Calculated properties

At the RPBE//PBE0-D3(BJ) level, the gas-phase reaction Mo((CH3)3CN)2(N(CH3)2)2 → Mo(CH3C(CH3)N)((CH3)3CN)(N(CH3)2)2 + CH3 (remark: not checked against measurements) shows an enthalpy of reaction at 298 K of 215.1 kJ mol⁻¹.
According to transition-state theory on optB88-vdW//r2SCAN+rVV10, the reaction benzaldehyde → benzaldehyde* (bound by its C and its O) on amorphous HfO2 with 6.7 OH per nm² (1.19 nm² cell, gas at 10 Pa) (remark: r2SCAN+rVV10 missed its lab check on sticking probabilities; one patch of a glass that a learned potential made; the product can fall back, so it assumes a further step that takes 1 s) has a log10 of the net turnover frequency in s⁻¹ at 150 °C, neglecting competing reactions of -7.9, a log10 of the net turnover frequency in s⁻¹ at 250 °C, neglecting competing reactions of -8.0, a log10 of the net turnover frequency in s⁻¹ at 350 °C, neglecting competing reactions of -9.0 and a log10 of the net turnover frequency in s⁻¹ at 450 °C, neglecting competing reactions of -9.8.
At the HSE06 on r2SCAN geometries level, an In atom (bonded to 5 O; to 6 O without the defect; 2.40 Å from the defect) at an O vacancy (charge +2; the missing O was bonded to 2 In, 1 Ga and 1 Zn; nearest metals In at 2.3 Å, Zn at 2.4 Å, In at 2.4 Å, Ga at 2.7 Å and Zn at 3.2 Å) in non-crystalline InGaZnO4 formed by cooling at 3 kelvin per picosecond (remark: such values missed their lab check, which had only other elements; a learned potential made the glass) shows an indium-115 quadrupolar coupling C_Q of -150 MHz.
At the r2SCAN-D4//ωB97X-D3(BJ) level, the SnBr3 + H⁺ + 2e⁻ channel in the electron ionization of gas-phase SnHBr3 (remark: not checked against measurements) shows a thermodynamic energy threshold E_thr at 0 K of 16.26 eV.
According to RPA+rSE@PBEsol//r2SCAN+rVV10, PH3/a-Al2O3 with 7.2 surface OH groups per nm² (coverage 0.90 per nm², intact) (remark: not checked against measurements; one small patch, and a learned potential made the glass; the surface is metastable, as it has a lower form) has an Ead (negative values indicate attraction to the surface) of -0.49 eV.
According to r2SCAN-D4/SMD//B3LYP-D4, the aqueous oxidation of the Si-Si bond of SiH(SiH3)2-SiH3 (a cluster model of silicon) by peracetic acid (3 further explicit waters, etchant at 1 mol/L, one-step oxidation) (remark: this method missed its lab check) has a G(reactant complex) − G(separated reactants) at 25 °C of 22.1 kJ mol⁻¹, a Gibbs energy of the transition state relative to the separated reactants (2 Si-O bonds form, Si-Si breaks, O-O breaks and 2 H transfers, 25 °C) of 67.4 kJ/mol and a relative free energy of the product complex (PC) at 25 °C, with the sum of the isolated reactants set to zero of -435.3 kJ mol⁻¹.
At the rev-vdW-DF2 level, the reaction N2H4* → 2 NH2* on Ru(0001) precovered with 1.3 (EtCp) per nm² (1.59 nm² cell) (remark: this method missed its lab check on clean surfaces' barriers; the clean surface's cell may differ in width) shows a transition-state energy relative to that on the clean surface, both referenced to the gas phase of 0.30 eV.
At the r2SCAN with HSE06 band edges level, Y on Si's site in GeSi3 (space group P-4m2) (an ordered alloy, on the 2g site with 2 Si + 2 Ge neighbours at a mean 2.38 Å) (remark: this method missed its lab check) shows a most positive stable charge of 1 e and a lowest value of q among the stable charge states of -1 e.
At the harmonic transition-state theory on optB88-vdW//rev-vdW-DF2 level, the reaction HCO* → CH* + O* on Rh(211) (remark: the same calculation in rev-vdW-DF2 missed its lab check on barriers) shows a log10 of the forward rate constant in s⁻¹ at 200 °C of 5.7, a log10 of the forward rate constant in s⁻¹ at 300 °C of 7.0, a log10 of the forward rate constant in s⁻¹ at 400 °C of 7.9 and a base-10 logarithm of the per-site reverse rate constant in s⁻¹ at 300 °C and unit coverages of 3.3.
At the vdW-DF2 level, atomic Cl adsorbed on bare CoSi2(111), ending in a Si-Co-Si trilayer (coverage 0.91 per nm²) shows a shortest Cl(adsorbate)-Si(surface) bond length of 2.14 Å.
At the optB88-vdW//r2SCAN+rVV10 level, HfCl4 adsorbed on clean (0001) surface of cobalt (0.84 nm² cell) (remark: not checked against measurements) shows a molecular E_ads, negative for exothermic adsorption of -1.86 eV.
According to ωB97M-V//ωB97X-D3(BJ), the MnF + O⁺ + 2e⁻ channel in the electron ionization of gas-phase MnOF (remark: not checked against measurements; unsure, as CCSD(T) disagrees; spin-contaminated) has a thermodynamic energy threshold E_thr at 0 K of 17.82 eV.
At the r2SCAN level, substitutional W on the Ge site (W_Ge) in rutile germanium oxide (space group P42/mnm) (in its lowest form at each charge) (remark: the supercell may bias an open shell's anisotropy; not checked against measurements) shows a change in formation energy per unit tensile biaxial strain in the (001) plane for charge state +1 with the Fermi level at the valence band maximum of -51 meV/% and a dE_f/dε (uniaxial stress ∥ [100], tensile ε > 0, q = +1, EF = E_VBM) of -14 meV/%.
At the rev-vdW-DF2//r2SCAN+rVV10 level, the etch step *Ti + *OH + HF(g) + NH3(g) → *Ti-F + H2O(g) + NH3(g) (HF turning OH into H2O, with NH3 as the proton's relay) on hydroxylated anatase TiO2(001), with 4.7 terminal OH per nm² (1.28 nm² cell) (remark: not checked against measurements; a barrierless path may exist; a higher saddle may lie on the way; the product is barely a minimum; the saddle covers only a later part of the step; the saddle covers only part of the step) shows an activation energy of the reverse reaction, measured from the adsorbed products of 0.01 eV.
At the HSE06 level, wurtzite Al0.67Sc0.33N alloyed with La at 16.7% of the cation sites (stress-free, one quasi-random Al24Sc16La8N48 cell, single domain) (remark: not checked against measurements) shows a piezoelectric constant e33 of 2.10 C m⁻², a piezoelectric constant e31 of -0.70 C m⁻², a piezoelectric constant e15 of -0.47 C m⁻² and an e31,f piezoelectric coefficient of a substrate-clamped film of -1.93 C m⁻².
According to HSE06, Ga hopping between interstitial positions in 4H-carborundum (path: the lowest for long-range travel within one plane, charge +1) (remark: a rival form or path lies close; not checked against measurements) has a minimum eigenvalue of ΔPij = Pij(saddle) − ⟨Pij(ground state)⟩, averaged over orientations, P being the elastic dipole tensor (positive for expansion) of -1.3 eV, a ΔP2 (ΔP1 ≤ ΔP2 ≤ ΔP3), principal values of the saddle-point elastic dipole minus the orientation-averaged ground-state dipole, positive = expansive of 1.7 eV and a ΔP_max, largest principal elastic dipole of the transition state after subtracting the orientation-averaged ground-state dipole (positive for dilatation of the crystal) of 7.8 eV.
According to transition-state theory on optB88-vdW//r2SCAN+rVV10, the reaction O-H* + SiMe3(NMe2) → O-SiMe3* + HNMe2 (SiMe3(NMe2) = (dimethylamino)trimethylsilane) on α-cristobalite SiO2(101) with 4.9 single silanols per nm² (1.63 nm² cell, gas at 10 Pa) (remark: r2SCAN+rVV10 missed its lab check on sticking probabilities) has an Arrhenius Ea of the reaction from the adsorbed state at 250 °C of 0.69 eV, a log10(k/s⁻¹) from the adsorbed state at 250 °C of 4.8, a common logarithm of the rate coefficient for the reverse process (per second) at 250 °C of 3.5 and a base-10 logarithm of the reactive sticking coefficient, 250 °C of -2.7.
At the ωB97X-D3(BJ) level, gaseous Al(N(CH3)2)2F shows a net dipole moment of 2.02 D.
According to RPBE on rescaled r2SCAN geometries, an unsupported (110) film with a thickness of 1.09 nm, made of Ir (iridium) (space group Fm-3m) (8 atomic layers, with 9.5 F atoms/nm² adsorbed in an ordered layer on the top face, 300 K, current along [001]) (remark: not checked against measurements; functionals differ widely on its moments) has a ballistic conductance per unit width at E − EF = -0.2 eV of 11.7 G₀/nm, a ballistic conductance per unit width at E − EF = -0.1 eV of 10.9 G₀/nm, a ballistic conductance per unit width at E − EF = +0.1 eV of 11.7 G₀/nm and a ballistic conductance per unit width at E − EF = +0.2 eV of 11.2 G₀/nm.
According to B3LYP-D4/C-PCM with 12 explicit outer waters, aqueous [FeCl(H2O)5]⁺ (octahedral, quintet) has a mean bond length ⟨Fe–Cl⟩ of 2.503 Å, an average Fe–Ow bond distance of 2.190 Å, a number of solute–H···OH₂ hydrogen bonds to the outer waters of 10 and a no. of H-bonds accepted from outer H₂O of 7.
At the a collision-limit estimate on CCSD(T)//PBE0-D3(BJ) level, the gas-phase reaction BeMe2 → BeMe + Me (remark: not checked against measurements) shows a log₁₀ of the upper-bound high-pressure-limit rate coefficient in s⁻¹ at 200 °C of -25.2, a log₁₀ of the upper-bound high-pressure-limit rate coefficient in s⁻¹ at 300 °C of -17.7 and a log₁₀ of the upper-bound high-pressure-limit rate coefficient in s⁻¹ at 400 °C of -12.5.
At the ωB97M-V//ωB97X-D3(BJ) level, the gas-phase dissociation InMe(tBu) → InMe + tBu (remark: not checked against measurements) shows a D_0 of 0.65 eV.
According to r2SCAN+rVV10, (001)-oriented polar orthorhombic Hf0.5Zr0.5O2 (space group Pca2_1) between short-circuited (110)-oriented tungsten electrodes (8 cation planes thick, ordered alloy, bcc W strained to fit the film, abrupt single-domain model, polarization counted from cubic fluorite, with Y in place of all the outermost cations and 1/2 O removed for each outermost cation at its top interface, polarized away from the top interface, planes counted from the interface that the polarization points away from) (remark: not checked against measurements) has a cation ⟨q_Bader⟩ in cation layer 1 of 2.11 e, a cation ⟨q_Bader⟩ in cation layer 2 of 2.65 e, a cation ⟨q_Bader⟩ in cation layer 3 of 2.67 e, a cation ⟨q_Bader⟩ in cation layer 4 of 2.67 e, a cation ⟨q_Bader⟩ in cation layer 5 of 2.67 e and a cation ⟨q_Bader⟩ in cation layer 6 of 2.67 e.
At the PBEsol level, an ordered alloy with C substituting for 1 of 8 Ga atoms in GaAs (gallium(III) arsenide) (space group F-43m) (neutral Ga7CAs8 cell of symmetry F-43m, in tension along [111], other stresses relaxed) (remark: not checked against measurements; the functionals may not fail in the same way; earlier instabilities weren't tested) shows an ideal tensile strength (first maximum of the true stress) of 9.95 GPa, an ε_eng at peak tensile stress of 20 % and a relative change in theoretical tensile strength σth vs. the pure host of -22.6 %.